Simulation summary

At the DFT-HSE06 level, AsCaHg (P63/mmc) shows an electronic DOS in a window of about ±0.2 eV centered on the Fermi energy of 0.315 states/eV per atom.
According to optB88-vdW, AgZrNO (P4/mmm) has an electronic DOS in a window of about ±0.2 eV centered on the Fermi energy of 0.236 states/eV per atom and a Fermi velocity averaged over the Fermi surface of 6.038 10⁵ m/s.
According to DFT-r2SCAN, Ag8In (I4/mmm) (remark: doubtful: the k-mesh, or the interpolation on it, may be too coarse) has an electronic DOS in a window of about ±0.2 eV centered on the Fermi energy of 0.260 states/eV per atom.
According to N12, As2La2Pt (P63/mmc) (+3% biaxial strain in the (0001) plane, other dimensions held) has an electronic DOS in a window of about ±0.2 eV centered on the Fermi energy of 0.093 states/eV per atom, a ΔE vs. the undeformed cell of 29.15 meV atom⁻¹ and a mean in-plane normal stress in the tension-positive convention of 6.113 GPa.
At the r2SCAN+rVV10 level, GaMn2Ta (Fm-3m) shows an electronic DOS in a window of about ±0.2 eV centered on the Fermi energy of 0.624 states/eV per atom, a Fermi velocity averaged over the Fermi surface of 3.499 10⁵ m/s, a spin polarization near EF of -2.40 % and a highest spin magnetic moment among all atomic sites of 3.092 Bohr magnetons.
According to DFT-r2SCAN, As2LaMg2 (P-3m1) has an electronic DOS in a window of about ±0.2 eV centered on the Fermi energy of 0.358 states/eV per atom.
At the DFT-r2SCAN level, GaLa2Te (P4/mmm) shows an electronic DOS in a window of about ±0.2 eV centered on the Fermi energy of 0.791 states/eV per atom, a Fermi velocity averaged over the Fermi surface of 3.463 10⁵ m/s, a G_Hill of 19.75 GPa, an isotropic Young's modulus in the Voigt–Reuss–Hill (VRH) scheme of 52.71 GPa, a total energy with respect to the Cmcm structure of 68.75 meV atom⁻¹ and an isotropic Poisson ratio (VRH) of 0.335.
At the DFT-r2SCAN level, Hf2PPd (Cmcm) shows an electronic DOS in a window of about ±0.2 eV centered on the Fermi energy of 0.577 states/eV per atom.
At the AM05 level, Au4Cu5Hf (C2/m) shows an electronic DOS in a window of about ±0.2 eV centered on the Fermi energy of 0.330 states/eV per atom.
At the SOGGA level, AlMg2Zn (P63/mmc) (remark: doubtful) shows an electronic DOS in a window of about ±0.2 eV centered on the Fermi energy of 0.331 states/eV per atom.
According to HSE12s+SOC, IrSr2 (I4/mcm) has an electronic DOS in a window of about ±0.2 eV centered on the Fermi energy of 0.492 states/eV per atom and a total energy with respect to the Fm-3m structure of -35.99 meV atom⁻¹.
According to rev-vdW-DF2, an ultrathin sheet of S3SnTeTi has an electronic DOS in a window of about ±0.2 eV centered on the Fermi energy of 0.209 states/eV per atom.